Calculated properties

compound, case, method, remark, result
"CO loss from adsorbed Ir(hfac)(CO)₂, Ir(hfac)(CO)₂* → Ir(hfac)(CO)* + CO*, on Ir(211) at an Al precoverage of 4.4 nm⁻²", "1.82 nm² cell, hfac: hexafluoroacetylacetonate", harmonic transition-state theory on optB88-vdW//rev-vdW-DF2, "the same calculation in rev-vdW-DF2 missed its lab check on clean surfaces' barriers; it may split as it lands; may be too fast, as any rise to the separated fragments isn't counted", "log10(k1/s⁻¹), forward step, T = 200 °C 9.8; log10(k1/s⁻¹), forward step, T = 300 °C 10.4; log10(k1/s⁻¹), forward step, T = 400 °C 10.9"
the reaction Ru(acac)2(CO)2* + O* → Ru(acac)2(CO)* + CO2* on Ru(10-15) precovered with 5.9 O per nm², "1.69 nm² cell, acac: acetylacetonate", harmonic transition-state theory on r2SCAN+rVV10//rev-vdW-DF2, "the same calculation in rev-vdW-DF2 missed its lab check on clean surfaces' barriers; the layer rearranges into a higher form than its reference, and a lower one may exist; the search may have missed a lower arrangement of the layer; the barrier may be too low, as DFT didn't follow the whole path; DFT didn't follow the whole path; may be too fast, as any rise to the separated fragments isn't counted", "log10 of the forward rate constant in s⁻¹ at 200 °C, per site at unit coverages -6.7; log10 of the forward rate constant in s⁻¹ at 300 °C, per site at unit coverages -3.1; log10 of the forward rate constant in s⁻¹ at 400 °C, per site at unit coverages -0.6"
the reaction HCOOH* → HCOO* + H* on Mo(110) precovered with 1.7 (CH3)3CN per nm², 1.75 nm² cell, harmonic transition-state theory on rev-vdW-DF2, this method missed its lab check on clean surfaces' barriers; further bonds break past the saddle, "log10(k1/s⁻¹), forward step, T = 200 °C 10.2; log10(k1/s⁻¹), forward step, T = 300 °C 10.7; log10(k1/s⁻¹), forward step, T = 400 °C 11.1; log10 of the reverse reaction rate per site in s⁻¹ at unit coverages and 300 °C -1.4"
the reaction hfac* → CF3C(O)CC(CF3)O* + H* on Al/Cu-terminated θ-CuAl2(101), hfac: hexafluoroacetylacetonate, harmonic transition-state theory on optB88-vdW//rev-vdW-DF2, the same calculation in rev-vdW-DF2 missed its lab check on barriers; the surface itself rearranges, "log10(k1/s⁻¹), forward step, T = 200 °C -2.5; log10(k1/s⁻¹), forward step, T = 300 °C 0.2; log10(k1/s⁻¹), forward step, T = 400 °C 2.2; log10 of the reverse reaction rate per site in s⁻¹ at unit coverages and 300 °C 2.2"
the reaction CH* + O* → OH* + C* on Rh(100), -, harmonic transition-state theory on RPBE//rev-vdW-DF2, -, "log10 of the forward rate constant in s⁻¹ at 200 °C, per site at unit coverages -4.8; log10 of the forward rate constant in s⁻¹ at 300 °C, per site at unit coverages -1.8; log10 of the forward rate constant in s⁻¹ at 400 °C, per site at unit coverages 0.3; log10 of the reverse reaction rate per site in s⁻¹ at unit coverages and 300 °C -3.8"
CH₃NCH₂(a) → CH₃NCH(a) + H(a) on the Al-terminated (100) face of NiAl, -, harmonic transition-state theory on r2SCAN+rVV10//rev-vdW-DF2, the same calculation in rev-vdW-DF2 missed its lab check on barriers, "log10(k1/s⁻¹), forward step, T = 200 °C 7.8; log10(k1/s⁻¹), forward step, T = 300 °C 8.9; log10(k1/s⁻¹), forward step, T = 400 °C 9.6; log10 of the reverse reaction rate per site in s⁻¹ at unit coverages and 300 °C 5.2; log10 of the reaction probability per gas-surface collision at 300 °C 0.0"
conversion of adsorbed Al(C₂H₅)₂ and adsorbed RuCl₄ into adsorbed Al(C₂H₅)₂Cl and adsorbed RuCl₃ on Al/Ru-terminated RuAl(110), -, harmonic transition-state theory on RPBE//rev-vdW-DF2, -, "log10 of the forward rate constant in s⁻¹ at 200 °C, per site at unit coverages 3.7; log10 of the forward rate constant in s⁻¹ at 300 °C, per site at unit coverages 5.3; log10 of the forward rate constant in s⁻¹ at 400 °C, per site at unit coverages 6.4; log10 of the reverse reaction rate per site in s⁻¹ at unit coverages and 300 °C 9.5"
surface reaction WCl₆(ad) → WCl₅(ad) + Cl(ad) on the Si termination of tetragonal WSi₂(112) in the presence of preadsorbed Si (14.5 atoms per nm²), 1.24 nm² cell, harmonic transition-state theory on optB88-vdW//rev-vdW-DF2, the same calculation in rev-vdW-DF2 missed its lab check on clean surfaces' barriers; the layer rearranges into a lower form than its reference; an adsorbed state may be short-lived; the search may have missed a lower arrangement of the layer, "log10(k1/s⁻¹), forward step, T = 200 °C 11.9; log10(k1/s⁻¹), forward step, T = 300 °C 12.0; log10(k1/s⁻¹), forward step, T = 400 °C 12.1"
reaction ZrCp2Cl2* → ZrCpCl2* + (Cp)* on Al-terminated D023-ZrAl3(110), -, harmonic transition-state theory on r2SCAN+rVV10//rev-vdW-DF2, the same calculation in rev-vdW-DF2 missed its lab check on barriers; DFT didn't follow the whole path, "log10(k1/s⁻¹), forward step, T = 200 °C 0.3; log10(k1/s⁻¹), forward step, T = 300 °C 2.6; log10(k1/s⁻¹), forward step, T = 400 °C 4.3; log10 of the reverse reaction rate per site in s⁻¹ at unit coverages and 300 °C -3.0; log10 of the reaction probability per gas-surface collision at 300 °C -6.1"
HF* → F* + H* on Si-terminated tetragonal MoSi₂(112) with 16.9 F/nm² precoverage, 1.24 nm² cell, harmonic transition-state theory on RPBE//rev-vdW-DF2, "the surface itself rearranges; the layer has a lower arrangement that the search missed; the barrier may be too high, as the path starts above the reactants' lowest state; the layer rearranges into a higher form than its reference, and a lower one may exist; may include a further rebuilding of the surface", "log10(k1/s⁻¹), forward step, T = 200 °C -3.2; log10(k1/s⁻¹), forward step, T = 300 °C -0.7; log10(k1/s⁻¹), forward step, T = 400 °C 1.1"
dissociation of adsorbed CH₃N(CH₃)CHCH₂ into adsorbed N(CH₃)₂ and CH₂CH on Ni/Si-terminated NiSi(010) (lattice parameters b < a < c), -, harmonic transition-state theory on RPBE//rev-vdW-DF2, -, "log10(k1/s⁻¹), forward step, T = 200 °C 4.5; log10(k1/s⁻¹), forward step, T = 300 °C 6.1; log10(k1/s⁻¹), forward step, T = 400 °C 7.3; log10 of the reverse reaction rate per site in s⁻¹ at unit coverages and 300 °C 2.0; log10 of the reaction probability per gas-surface collision at 300 °C -7.6"
C–SiH₃ bond scission in cyclo[C(CH₃)(SiH₃)CHCHCHCH]* giving (MeCp)* + SiH₃* on Si-terminated ZrSi₂(021) (lattice axes c < a < b), -, harmonic transition-state theory on rev-vdW-DF2, this method missed its lab check on barriers, "log10(k1/s⁻¹), forward step, T = 200 °C 7.6; log10(k1/s⁻¹), forward step, T = 300 °C 8.6; log10(k1/s⁻¹), forward step, T = 400 °C 9.3; log10 of the reverse reaction rate per site in s⁻¹ at unit coverages and 300 °C -2.0; log10 of the reaction probability per gas-surface collision at 300 °C -0.1"
reaction AlH(CH₃)₂Cl* + NiCl* → AlH(CH₃)Cl* + Ni(CH₃)Cl* on the Al-terminated Ni₂Al₃(10-11) surface, -, harmonic transition-state theory on r2SCAN+rVV10//rev-vdW-DF2, the same calculation in rev-vdW-DF2 missed its lab check on barriers, "log10 of the forward rate constant in s⁻¹ at 200 °C, per site at unit coverages 4.7; log10 of the forward rate constant in s⁻¹ at 300 °C, per site at unit coverages 6.0; log10 of the forward rate constant in s⁻¹ at 400 °C, per site at unit coverages 6.8; log10 of the reverse reaction rate per site in s⁻¹ at unit coverages and 300 °C 4.3"
reaction Al(C₂H₅)₃* → Al(C₂H₅)₂* + C₂H₅* on Al/Ir-terminated IrAl(110) precovered with 2.9 PF₃ per nm², 1.02 nm² cell, harmonic transition-state theory on rev-vdW-DF2, "this method missed its lab check on clean surfaces' barriers; a bond is so stretched that an adsorbate may be little more than its pieces; an adsorbed state may be short-lived; it may split as it lands; the barrier may be far too high, as the path may not begin at the reactant's lowest pose; the saddle has no imaginary mode on a rigid slab; may be too fast, as any rise to the separated fragments isn't counted", "log10(k1/s⁻¹), forward step, T = 200 °C 7.9; log10(k1/s⁻¹), forward step, T = 300 °C 8.7; log10(k1/s⁻¹), forward step, T = 400 °C 9.3"
the reaction CH2CHCHC* → CHCHCHC* + H* on Si/Ti-terminated C54-TiSi2(131) (axes a < b < c), -, harmonic transition-state theory on r2SCAN+rVV10//rev-vdW-DF2, "the same calculation in rev-vdW-DF2 missed its lab check on barriers; the barrier may be far too high, as the path may not begin at the reactant's lowest pose", "log10(k1/s⁻¹), forward step, T = 200 °C 2.4; log10(k1/s⁻¹), forward step, T = 300 °C 4.2; log10(k1/s⁻¹), forward step, T = 400 °C 5.5; log10 of the reverse reaction rate per site in s⁻¹ at unit coverages and 300 °C 2.9"
surface dissociation step CHN(CH)CH₂CH₂N* + * → CHN(CH)CH₂CHN* + H* on Co/Si-terminated CoSi₂(110), -, harmonic transition-state theory on optB88-vdW//rev-vdW-DF2, the same calculation in rev-vdW-DF2 missed its lab check on barriers, "log10(k1/s⁻¹), forward step, T = 200 °C -1.7; log10(k1/s⁻¹), forward step, T = 300 °C 0.9; log10(k1/s⁻¹), forward step, T = 400 °C 2.7; log10 of the reverse reaction rate per site in s⁻¹ at unit coverages and 300 °C 8.6"